Calculated properties

Formula & Symmetry & Case & Method & Remark & Result \\
\hline
calcium tellurate & No. 60 & - & AMSET (on r2SCAN's bands) & - & μ$_e$ in the photodiode 36.8 cm²/Vs; hole drift mobility in the photodiode 1.5 cm²/Vs \\
BaCd2Zn2Se5 & P-4m2 & wavelength: 355, thickness: 2000, diameter: 80, bias: 5, gap: HSE06, bands: semilocal & AMSET (on r2SCAN's bands) & - & μ$_e$ in the photodiode 157.8 cm²/Vs; hole drift mobility in the photodiode 6.2 cm²/Vs \\
potassium metaborate & No. 167 & wavelength: 193, thickness: 1200, diameter: 40, bias: 3, gap: HSE06, bands: semilocal & AMSET (on r2SCAN's bands) & - & μ$_e$ in the photodiode 12.0 cm²/Vs; hole drift mobility in the photodiode 0.8 cm²/Vs \\
Na3WSb3Te2O18 & P3 & wavelength: 248, thickness: 2000, diameter: 80, bias: 5, gap: HSE06, bands: semilocal & AMSET (on r2SCAN's bands) & - & μ$_e$ in the photodiode 79.2 cm²/Vs; hole drift mobility in the photodiode 6.0 cm²/Vs \\
K$_3$NaSn$_4$O$_6$ & No. 146 & wavelength: 580, thickness: 600, diameter: 10, bias: 0.5, gap: HSE06, bands: semilocal & AMSET (on r2SCAN's bands) & - & μ$_e$ in the photodiode 20.2 cm²/Vs; hole drift mobility in the photodiode 105.7 cm²/Vs \\
K$_2$Sn$_2$O$_3$ & No. 12 & - & AMSET (on r2SCAN's bands) & - & μ$_e$ in the photodiode 51.0 cm²/Vs; hole drift mobility in the photodiode 128.5 cm²/Vs \\
CsZnInAs$_2$ & No. 12 & - & AMSET (on HSE06's bands) & - & μ$_e$ in the photodiode 55.6 cm²/Vs; hole drift mobility in the photodiode 26.2 cm²/Vs \\
ZnBeO$_2$ & No. 33 & wavelength: 193, thickness: 1200, diameter: 40, bias: 3, gap: HSE06, bands: semilocal & AMSET (on r2SCAN's bands) & - & μ$_e$ in the photodiode 172.0 cm²/Vs; hole drift mobility in the photodiode 7.8 cm²/Vs \\
In$_3$As$_2$P & No. 36 & wavelength: 850, thickness: 1500, diameter: 30, bias: 3, gap: HSE06, bands: hse06 & AMSET (on HSE06's bands) & - & μ$_e$ in the photodiode 5480.5 cm²/Vs; hole drift mobility in the photodiode 159.5 cm²/Vs \\
Si$_{11}$As$_4$ & No. 216 & wavelength: 850, thickness: 600, diameter: 5, bias: 1.2, gap: HSE06, bands: hse06, electron mobility: 1000, hole mobility: 120 & a device simulation on DFT inputs & with an input set by hand & μ$_e$ in the photodiode 1000.0 cm²/Vs; hole drift mobility in the photodiode 120.0 cm²/Vs \\
Ca$_4$MgAl$_{10}$C$_{10}$ & No. 160 & - & AMSET (on r2SCAN's bands) & - & μ$_e$ in the photodiode 156.5 cm²/Vs; hole drift mobility in the photodiode 19.5 cm²/Vs \\
cadmoselite (cadmium selenide) & - & wavelength: 630, thickness: 500, diameter: 5, bias: 0, gap: HSE06, bands: semilocal & AMSET (on r2SCAN's bands) & - & μ$_e$ in the photodiode 493.4 cm²/Vs; hole drift mobility in the photodiode 17.8 cm²/Vs \\
cadmium pyroborate & No. 2 & wavelength: 248, thickness: 2000, diameter: 80, bias: 5, gap: HSE06, bands: semilocal & AMSET (on r2SCAN's bands) & - & μ$_e$ in the photodiode 27.4 cm²/Vs; hole drift mobility in the photodiode 1.0 cm²/Vs \\
LaGa3O6 & C2/c & wavelength: 213, thickness: 1200, diameter: 40, bias: 3, gap: HSE06, bands: semilocal, electron mobility: 122 & a device simulation on DFT inputs & with an input set by hand & μ$_e$ in the photodiode 122.0 cm²/Vs \\
TlAl2As3 & Cmc21 & wavelength: 630, thickness: 600, diameter: 10, bias: 0.5, gap: HSE06, bands: semilocal & AMSET (on r2SCAN's bands) & - & μ$_e$ in the photodiode 212.6 cm²/Vs; hole drift mobility in the photodiode 90.9 cm²/Vs \\
Bi$_{12}$SnO$_{20}$ & No. 197 & - & AMSET (on r2SCAN's bands) & - & μ$_e$ in the photodiode 15.2 cm²/Vs; hole drift mobility in the photodiode 8.5 cm²/Vs \\
ScSbO$_4$ & No. 13 & wavelength: 193, thickness: 2000, diameter: 80, bias: 5, gap: HSE06, bands: semilocal & AMSET (on r2SCAN's bands) & - & μ$_e$ in the photodiode 84.9 cm²/Vs; hole drift mobility in the photodiode 7.6 cm²/Vs \\
LaGeSbO$_6$ & No. 149 & wavelength: 193, thickness: 1200, diameter: 40, bias: 3, gap: HSE06, bands: semilocal & AMSET (on r2SCAN's bands) & - & μ$_e$ in the photodiode 36.7 cm²/Vs; hole drift mobility in the photodiode 2.7 cm²/Vs \\
K2Na2ZnAs2 & R-3m & - & AMSET (on r2SCAN's bands) & - & μ$_e$ in the photodiode 67.9 cm²/Vs; hole drift mobility in the photodiode 3.9 cm²/Vs \\
ordered Sn$_{0.5}$Ge$_{0.5}$S & No. 26 & wavelength: 670, thickness: 2500, diameter: 30, bias: 5, gap: HSE06, bands: semilocal & AMSET (on r2SCAN's bands) & - & μ$_e$ in the photodiode 82.6 cm²/Vs; hole drift mobility in the photodiode 61.6 cm²/Vs \\
calcium orthostannate & No. 55 & wavelength: 193, thickness: 2000, diameter: 80, bias: 5, gap: HSE06, bands: semilocal & AMSET (on r2SCAN's bands) & - & μ$_e$ in the photodiode 99.3 cm²/Vs; hole drift mobility in the photodiode 3.6 cm²/Vs \\
RhSbSe & No. 198 & wavelength: 980, thickness: 1000, diameter: 20, bias: 1, gap: HSE06, bands: hse06, shift: -0.5 & AMSET (on HSE06's bands) & with an input set by hand & μ$_e$ in the photodiode 56.7 cm²/Vs; hole drift mobility in the photodiode 426.5 cm²/Vs \\
zirconium tungstate & No. 164 & wavelength: 193, thickness: 1200, diameter: 40, bias: 3, gap: HSE06, bands: semilocal & AMSET (on r2SCAN's bands) & - & μ$_e$ in the photodiode 34.5 cm²/Vs; hole drift mobility in the photodiode 3.8 cm²/Vs \\
palladium phosphide sulfide & No. 60 & - & AMSET (on r2SCAN's bands) & - & μ$_e$ in the photodiode 118.6 cm²/Vs; hole drift mobility in the photodiode 10.4 cm²/Vs \\